Calculated properties

formula	case	theory	remark	result
reaction Rh(MeCp)(chd)* + O* → Rh(cyclo[C(CH2)CHCHCHCH])(chd)* + OH* on Rh(211) precovered with 7.9 O per nm²	1.78 nm² cell, chd: 1,3-cyclohexadiene	harmonic transition-state theory on r2SCAN+rVV10//rev-vdW-DF2	the same calculation in rev-vdW-DF2 missed its lab check on clean surfaces' barriers; the layer rearranges into a higher form than its reference, and a lower one may exist; an adsorbate's ring lies on the surface, and has nearly left its metal; the slab's lower magnetic state isn't used; may be too fast, as any rise to the separated fragments isn't counted	log10 of the forward rate coefficient in s⁻¹ per surface site at 200 °C, for unit coverages of the reactants 5.9; log10 of the forward rate coefficient in s⁻¹ per surface site at 300 °C, for unit coverages of the reactants 7.1; log10 of the forward rate coefficient in s⁻¹ per surface site at 400 °C, for unit coverages of the reactants 8.0
bare (010)-oriented β-Ga2O3 surface	band of the rock of CH3 bonded to Si (mixed with the antisymmetric Si-C stretch of CH3 bonded to Si; the 2nd highest in wavenumber of 3 such; 2 modes per cell) at the reacting site after the step SiMe3(NMe2) → SiMe3* + NMe2*, computational cell 1.4 nm² in area	rev-vdW-DF2	not checked against measurements; the product may have lower forms	integrated IR absorption intensity per cell, polarised along the surface normal 10 km/mol
amorphous indium gallium oxide with an atomic In:Ga ratio of 3:1	O atom (of a hydroxyl; neighbours Ga at 2.05 Å (which has 5 O), In at 2.20 Å (6 O), In at 2.47 Å (5 O); H at 1.000 Å; 1.0 Å from the defect) at interstitial H (charge +1; as a hydroxyl; nearest metals Ga at 2.4 Å, In at 2.6 Å, In at 2.7 Å, In at 2.9 Å and In at 3.1 Å), spectral broadening 1 eV, measured ZnO peak used as the energy calibration standard	r2SCAN with a full core hole	not checked against measurements; a learned potential made the glass	O K-edge XAS peak cross-section (1st of 2 peaks) 0.86 Mb; peak absorption cross section at the oxygen K edge (2nd peak out of 2) 1.42 Mb
hydroxylated monoclinic HfO2(-111), with 2.3 terminal OH and 2.3 bridging OH per nm²	N atom (bonded to 2 C and Si, and to Hf of the surface) of intact adsorbed SiH3(NMe2), coverage 0.76 per nm²	HSE06 ΔSCF on r2SCAN+rVV10 geometries	not checked against measurements	core-level N 1s binding-energy shift (relative to N bonded to 2 C and Si in gaseous SiH3(NMe2)) -1.00 eV